DFT-PBEsol gives a neutral vacant tantalum site (site 1 of 3) in Ta5ZrC6 in P-3m1 (48-atom cell) a D(E) averaged from about 0.4 eV below to about 0.4 eV above E_F of 0.268 states/eV per atom.
DFT-PBEsol gives the SnLi2N2 (11-20) surface in P-3m1 (4.9 Å film) an avg. NN distance r_NN of 2.066 angstrom, a z_max − z_min of the slab's atomic positions of 3.661 angstrom and a shortest interatomic distance of 1.992 angstrom.
MACE-MPA-0 (machine-learned potential) gives B substituting for N (next to 6 Zr) in HfZr3N4 in Pm-3m (1 in 16) an energy of substitution of 1.45 eV.
HSE06@PBE gives the α-cristobalite-like CO2 (100) surface in P4_12_12 (6.0 Å film) a calculated energy gap of 6.87 eV.
DFT-r2SCAN predicts that hafnium incorporated on the tantalum sublattice in VNbTaN3 in P3m1 (1 in 4) has a unit cell dimension a of 2.901 angstrom, a length of lattice vector c of 8.408 angstrom, a ⟨d_NN⟩ (dopant site, 6-fold coordination) of 2.239 angstrom and a change in average atomic volume of 0.711 %.
PBE+D3(BJ) gives an isolated sheet of SnHf2S3Se3 in Cm (1 layer) a direction-averaged hole mass m_h (harmonic mean) of 0.233 mₑ.
DFT-PBEsol predicts that the Zn2MgSeTe2 (010) surface in Imm2 (6.4 Å film) has an electron affinity (EA) of 3.76 eV.
DFT-PBEsol gives N substituting for O (site 5 of 6) in La3YO6 in Cm (16.7% N) a net spin magnetic moment per cell of 1 μB and a largest single-site spin moment (m_max) of 0.448 μB.